DFT results

r2SCAN+rVV10 gives a (10-10) slab of BaCaAs2 (P-6m2) (Ca-terminated, with 2 As beneath, from the bulk band edges) an ionization energy of 2.46 eV. r2SCAN with HSE06 band edges gives a Si-for-Ga substitution in Ag2Ga2Se3S (C2) a transition level above valence band (+1/0) of 1.63 eV and a transition level below conduction band (+1/0) of 0.02 eV. r2SCAN with HSE06 band edges gives a vacancy on the Zn sublattice in zincblende ZnS (F-43m) (growth conditions giving the lowest defect formation energy) (remark: further charges may be stable) a formation energy with Fermi level in mid gap of 1.18 eV. r2SCAN+rVV10 gives a neutral vacancy on the S sublattice in patrónite (VS4) (8f site at (0.22, 0.2, 0.74), S-rich conditions) a unrelaxed formation energy of 1.24 eV and a change of net moment of 0.0 μB. r2SCAN predicts that a (100) slab of ErMn4Al8 (I4/mmm) (Al-terminated, with Al and 4 Mn beneath and, on the other side, ErAl4-terminated, with Al beneath) has a mean surface energy of 1.58 J/m² and a mean tensile surface stress averaged over directions of 0.3 N/m. HSE06 gives a Th antisite on the K site in K2ThSeS2 (C2/m) (Wyckoff 2d, x = 0, y = 0.5, z = 0.5) a transition level above valence band (+3/+2) of 2.49 eV, a transition level below conduction band (+3/+2) of 1.18 eV, a transition level above valence band (+2/+1) of 2.90 eV, a transition level below conduction band (+2/+1) of 0.76 eV, a transition level above valence band (+1/0) of 3.17 eV and a transition level below conduction band (+1/0) of 0.50 eV. r2SCAN with HSE06 band edges gives a S-for-N substitution in Y2(CN2)3 (C2/m) (chemical potentials from equilibrium with the compound's decomposition products, position 4i, (x, y, z) = (0.01, 0, 0.24)) a formation energy with Fermi level in mid gap of 3.27 eV. HSE06 gives a vacancy on the Bi sublattice in Ca6Bi2AsP (P21/c) a transition level above valence band (+3/+2) of 0.45 eV, a transition level below conduction band (+3/+2) of 0.92 eV, a transition level above valence band (+2/+1) of 0.72 eV, a transition level below conduction band (+2/+1) of 0.65 eV, a transition level above valence band (+1/0) of 1.37 eV and a transition level below conduction band (+1/0) of 0.00 eV. r2SCAN with HSE06 band edges gives a Th self-interstitial in Th2O(PO4)2 (Cmce) a transition level above valence band (+4/+2) of 3.22 eV, a transition level below conduction band (+4/+2) of 3.73 eV, a transition level above valence band (+2/+1) of 5.17 eV and a transition level below conduction band (+2/+1) of 1.78 eV. r2SCAN gives a dilute Ag solute in Cu3Ti-type Cu3Sn (remark: it replaces Sn; with a chemical potential of 0.0 eV for the replaced atom) a heat of solution from its element of 0.27 eV. r2SCAN with HSE06 band edges predicts that Mn on Ba's site in cubic BaF2 (Fm-3m) has a transition level above valence band (0/-1) of 7.61 eV, a transition level below conduction band (0/-1) of 1.16 eV, a transition level above valence band (-1/-2) of 7.92 eV, a transition level below conduction band (-1/-2) of 0.84 eV, a transition level above valence band (-2/-3) of 8.72 eV and a transition level below conduction band (-2/-3) of 0.04 eV. r2SCAN+rVV10 with HSE06 band edges predicts that Sn on S's site in 2H-WS2 (P63/mmc) has a unpaired electrons (charge +1) of 1, a unpaired electrons (charge -1) of 1 and a unpaired electrons (charge -2) of 0.00. r2SCAN+U+rVV10 gives a (001) slab of CrOBr (Pmmn) (Br-terminated, with Cr beneath) a moment within spheres of topmost atoms (Cr) of 2.47 μB. RPA+ on HSE06's orbitals gives Al_i diffusion in ZnSe (zinc-blende, +1 charge state) (remark: this method missed its lab check) a migration barrier (in all three dimensions) of 0.81 eV. r2SCAN predicts that V_Ga-mediated Be_Ga diffusion in GaAs (zinc-blende, -4 charge state) (remark: The guest and the vacancy have formal charges of one sign, so they may repel, and be kept together only by the definition; this method missed its lab check) has a migration barrier (in all three dimensions) of 2.07 eV. r2SCAN+rVV10 gives TlInP2S6 (P-1) a calculated band gap of 2.25 eV. r2SCAN gives the (001) surface of La3Ga2Sn3 (Cmcm) (ending in LaSn3 over Ga) a work function of 3.79 eV. r2SCAN with HSE06 band edges gives a vacancy on the In sublattice in InGa2N3 (Cmc21) (remark: further charges may be stable) an emission width at 300 K (hole capture at charge -1) of 0.32 eV. r2SCAN predicts that a Si-for-Al substitution in theta-Al2O3 has a transition level above valence band (+1/-1) of 5.37 eV. HSE06 gives a pair made of a Ba-for-Hf substitution and a Si-for-Hf substitution in monoclinic HfO2 (remark: some electrons of Si_Hf(-2) may be the host's own) a binding energy (positive if they attract) (Fermi level at the conduction band's bottom) of -0.29 eV. r2SCAN predicts that the (001) surface of Y4PdAu3 (Pmm2) (ending in Y over Pd) has a work function of 3.11 eV. r2SCAN with HSE06 band edges gives F vacancy in LiCaTmF6 (P42nm) (site 4c at 0.2 0.2 0.51) (remark: further charges may be stable) a zero phonon line (hole capture at charge 0) of 7.59 eV, a relaxation energy (hole capture at charge 0) of 2.04 eV, a mean phonon energy (hole capture at charge 0) of 37 meV, a lower bound on the Huang Rhys factor (hole capture at charge 0) of 54.9, a classical barrier to nonradiative capture (hole capture at charge 0) of 3.77 eV and an emission peak if radiative (hole capture at charge 0) of 5.55 eV. r2SCAN+rVV10 predicts that a random alloy of Ge0.933Hg0.067Te (R3m) has a formation energy of -0.04 eV/atom. r2SCAN gives a (001) slab of Mn3FeCo4 (P4/mmm) (Co-terminated, with Fe beneath and, on the other side, Mn-terminated, with Co, Mn and Co beneath) a mean surface energy of 2.40 J/m² and a mean tensile surface stress averaged over directions of 1.8 N/m. r2SCAN gives a (100) slab of Sr2ZnMoO6 (I4/m) (O-terminated, with O beneath) an outer atoms move out from slab middle (O) of -0.19 Å. HSE06 predicts that a Si-for-Ga substitution in Na8Ga2O7 (P21/c) (Wyckoff 4e, x = 0.41, y = 0.2, z = 0.23) has a transition level above valence band (+1/0) of 3.90 eV and a transition level below conduction band (+1/0) of 0.07 eV. HSE06 gives the (100) surface of Na2ZnCl4 (Pnma) (ending in Na over 2 Cl, from the bulk band edges) an ionization energy of 7.83 eV. r2SCAN with HSE06 band edges predicts that a Cr-for-Y substitution in Y(SeO3)F (P21/m) has an emission width at 300 K (hole capture at charge -1) of 0.73 eV. r2SCAN with HSE06 band edges predicts that a S self-interstitial in cubic Na2S (growth conditions giving the lowest defect formation energy) (remark: further charges may be stable) has a formation energy with Fermi level in mid gap of 1.04 eV. r2SCAN predicts that a pair made of a vacancy on the Sc sublattice and H in an interstitial position in cubic Sc2O3 (Ia-3) (remark: the host may rearrange around v_Sc–H_i(+1)) has a binding energy (positive if they attract) (v_Sc(0) + H_i(+1) → v_Sc–H_i(+1)) of 1.12 eV. HSE06 gives a (10-11) slab of YZnPO (R-3m) (Zn-terminated, with P and O beneath, from the bulk band edges) an ionization energy of 4.07 eV. HSE06 predicts that a (001) slab of NaCuZr2F11 (P-1) (terminated by a half layer of Na, with F beneath, from the bulk band edges) has an electron affinity of 4.31 eV.